Ba2ZnRhO6 (Fm-3m), at 600 K | r²SCAN | median free path of the heat carriers 5.3 nm | median phonon group velocity (heat-carrying modes) 2.8 km s⁻¹ | median lifetime of heat-carrying phonons 2.1 ps